HfPd9Ga2 (P4/mmm), on the lattice of HfPd9Sn2 by PBEsol => incompressibility 139 GPa